Calculated properties

amorphous Si3N4 with surface densities of 4.3 NH2 and 4.3 NH per nm², reaction N-H* + BCl3 → N-BCl2* + HCl, 1.16 nm² supercell, gas pressure 10 Pa by transition-state theory on ωB97M-V//r²SCAN+rVV10 (remark: r2SCAN+rVV10 missed its lab check on sticking probabilities; its edge-sharing tetrahedra may be unusually reactive; one patch of a glass that a learned potential made; the adsorbed by-product has given its proton to another atom; the slab has a lower form) -> log10 of the reverse rate constant in s⁻¹ (250 °C) 10.4
Ru(0001) (clean surface), reaction [C4H7O]* + Hf(MeCp)2Me(OMe) → Me* + [C4H7O]Hf(MeCp)2(OMe)* (Hf(MeCp)2Me(OMe) = methoxo(methyl)bis(methylcyclopentadienyl)hafnium) at a full inhibitor layer of butanal (bound by butanal → C4H7O* + ½ H2; 3.8 per nm²), 1.57 nm² supercell, gas pressure 10 Pa by transition-state theory on rev-vdW-DF2//r²SCAN+rVV10 (remark: not checked against measurements; a product has no bond to the surface, and might desorb; an unconfirmed saddle; with estimated vibrations) -> log10 of the reverse rate constant in s⁻¹ (250 °C) -3.5
Mo(110) (clean surface), reaction Mo(CO)6 → Mo(CO)5* + CO* at a full inhibitor layer of 1,3-dimethylimidazol-2-ylidene (bound by IMe → C5H7N2* + ½ H2; 2.6 per nm²), less one molecule per cell,, 1.54 nm² supercell, gas pressure 10 Pa by transition-state theory on r²SCAN+rVV10 (remark: not checked against measurements; from a constrained structure, not a true saddle; with estimated vibrations) -> log10 of the reverse rate constant in s⁻¹ (250 °C) 9.1, log10 of the reaction probability per collision (250 °C) 0.0
bare TiN(100), reaction [C4H4N]* + Ru(tmm)(CO)3 → [C4H4N]Ru(tmm)(CO)2* + CO (Ru(tmm)(CO)3 = tricarbonyl(trimethylenemethane)ruthenium) at a full inhibitor layer of pyrrole (bound by pyrrole → C4H4N* + ½ H2; 3.9 per nm²), 1.78 nm² cell, gas at 10 Pa by transition-state theory on r²SCAN+rVV10 (remark: not checked against measurements; a higher saddle may lie on the way; from a constrained structure, not a true saddle; other bonds change too; with estimated vibrations) -> log10 of the reverse rate constant in s⁻¹ (250 °C) 3.4
W(110) (clean surface), reaction APTES → Si(OEt)2(C3H8N)* + OEt* (APTES = (3-aminopropyl)triethoxysilane), 1.13 nm² supercell, gas pressure 10 Pa by transition-state theory on rev-vdW-DF2//r²SCAN+rVV10 (remark: this method missed its lab check on sticking probabilities) -> log10 of the reverse rate constant in s⁻¹ (250 °C) 3.1, log10 of the reaction probability per collision (250 °C) 0.0
amorphous HfO2 with 6.7 OH per 100 Å² of surface, reaction [C5H7O2]* + HfCp2Me2 → Me* + [C5H7O2]Hf(C5H5)2Me* (HfCp2Me2 = bis(cyclopentadienyl)dimethylhafnium) at a full inhibitor layer of acetylacetone (enol) (bound by Hacac + OH* → C5H7O2* + H2O; 3.3 per nm²), less one molecule per cell,, 1.19 nm² supercell, gas pressure 10 Pa by transition-state theory on ωB97M-V//r²SCAN+rVV10 (remark: not checked against measurements; a product has no bond to the surface, and might desorb; an unconfirmed saddle; one patch of a glass that a learned potential made; with estimated vibrations) -> log10 of the reverse rate constant in s⁻¹ (250 °C) 5.6
amorphous SiO2 with 4.1 OH per 100 Å² of surface, reaction OH* + phenol → OPh* + H2O, 1.45 nm² supercell, gas pressure 10 Pa by transition-state theory on ωB97M-V//r²SCAN+rVV10 (remark: r2SCAN+rVV10 missed its lab check on sticking probabilities; one patch of a glass that a learned potential made; the slab has a lower form) -> log10 of the reverse rate constant in s⁻¹ (250 °C) 1.8, log10 of the reaction probability per collision (250 °C) -8.9
Cu(111) (clean surface), reaction MoO2Cl2 → MoO2Cl* + Cl* at a full inhibitor layer of 3-hexyne (bound by hexyne → C6H9* + ½ H2; 2.7 per nm²), less one molecule per cell,, 1.48 nm² supercell, gas pressure 10 Pa by transition-state theory on rev-vdW-DF2//r²SCAN+rVV10 (remark: not checked against measurements; from a constrained structure, not a true saddle; the inhibitors move aside, over an unknown barrier; with estimated vibrations) -> log10 of the reverse rate constant in s⁻¹ (400 °C) 10.9, log10 of the forward rate per site in s⁻¹, ignoring the reverse reaction (400 °C) 4.2
amorphous Al2O3 with 7.2 OH per 100 Å² of surface, reaction MoCl5 → MoCl4* + Cl* at a full inhibitor layer of hexafluoroacetylacetone (enol) (bound by Hhfac + OH* → C5HO2F6* + H2O; 2.7 per nm²), 1.11 nm² supercell, gas pressure 10 Pa by transition-state theory on r²SCAN+rVV10 (remark: not checked against measurements; a product has no bond to the surface, and might desorb; a surface atom is drawn up, over an unknown barrier; an unconfirmed saddle; one patch of a glass that a learned potential made; other bonds change too; the slab has a lower form; with estimated vibrations) -> log10 of the reverse rate constant in s⁻¹ (400 °C) -0.3